Calculations on NiAs-type MnSb(20$\bar{2}$1) (space group No. 194) with r²SCAN yield a γ$_{surf}$ of 0.81 J m⁻².
With r²SCAN, we obtain for Pd2PtCu (space group Cmmm) a bulk modulus B of 203 GPa.
Calculations on Na2HoMoO4(PO4) (space group Ibca) with r²SCAN yield a formation energy per atom of -2.72 eV per atom.
Calculations on RhScSi (space group No. 62) with r²SCAN+rVV10 yield a total magnetic moment per atom of 0.00 Bohr magnetons per atom.
Calculations on N$_{8}$O$_{16}$RhAs$_{7}$F$_{48}$ (space group No. 2) with r²SCAN+rVV10 yield a mass density of 3.29 g/cm^3, an E$_{hull}$ (compound itself excluded from the hull) of -3 meV/atom and an E$_{coh}$ of 3.56 eV per atom.
With r²SCAN, we obtain for K2CeO3 (space group C2/m) a high-frequency dielectric constant ε$_{∞}$ (r2SCAN) of 3.71.
Calculations on SnIn$_{2}$Te (space group No. 122) with r²SCAN yield a cell volume per atom of 36.6 Å³ per atom.
With r²SCAN+rVV10, we obtain for Rh7VSe36Cl24 (space group P1) a formation energy per atom of -0.50 eV per atom.
Calculations on Ca2AgSbO6 (space group P21/c) with HSE06 yield a calculated direct band gap of 2.75 eV.
Calculations on Hf$_{6}$C$_{5}$H (space group No. 12) (no spin) with r²SCAN yield a cell volume per atom of 12.5 Å³ per atom.
With r²SCAN+rVV10, we obtain for the (010) surface of Ca7Ga3N2 (space group Cmmm) a γ$_{surf}$ of 0.84 J m⁻².
With HSE06, we obtain for Cd$_{2}$Ge$_{2}$As$_{3}$P (space group No. 5) a calculated E$_{gap}$ of 0.82 eV.